Simulation summary

compound	system	theory	remark	result
short-circuited Ru(0001)/Hf0.5Zr0.5O2(111)/Ru(0001) capacitor with a polar Pca2_1 film	6 cation planes thick, ordered alloy, hcp Ru strained to fit the film, abrupt single-domain model, polarization counted from cubic fluorite, with Ge in place of all the outermost cations at its top interface, polarized toward the top interface, at the interface that the polarization points away from	r2SCAN+rVV10	not checked against measurements; the film became distorted at an interface	areal density of contacts from the film's Hf to the electrode's Ru 15.5 per nm²; shortest length of contacts from the film's Hf to the electrode's Ru 2.99 Å; mean length of contacts from the film's Hf to the electrode's Ru 3.43 Å
shorted capacitor of monoclinic (P21/c) Hf0.5Zr0.5O2 (001) between RuAl(110) electrodes	8 cation planes thick, ordered alloy, clamped to the polar phase's lattice, twofold axis a along the polar phase's long axis, CsCl-type RuAl strained to fit the film, abrupt single-domain model, at the narrower of its two interfaces	r2SCAN+rVV10	not checked against measurements	areal density of contacts from the film's Hf to the electrode's Ru 7.6 per nm²; shortest length of contacts from the film's Hf to the electrode's Ru 2.66 Å; mean length of contacts from the film's Hf to the electrode's Ru 3.10 Å; areal density of contacts from the film's Hf to the electrode's Al 5.0 per nm²; shortest length of contacts from the film's Hf to the electrode's Al 2.87 Å; mean length of contacts from the film's Hf to the electrode's Al 3.00 Å
short-circuited RuO2(100)/Pca2_1-Hf0.5Zr0.5O2(001)/RuO2(100) heterostructure with each electrode terminated by its O plane	8 cation planes thick, ordered alloy, rutile RuO2 strained to fit the film, abrupt single-domain model, polarization counted from cubic fluorite, with 1/2 H added for each outermost cation at its top interface, polarized toward the top interface, at the interface that the polarization points away from	r2SCAN+rVV10	not checked against measurements; an electrode reconstructed; the film reconstructed here	areal density of contacts from the film's Hf to the electrode's Ru 6.3 per nm²; shortest length of contacts from the film's Hf to the electrode's Ru 3.06 Å; mean length of contacts from the film's Hf to the electrode's Ru 3.21 Å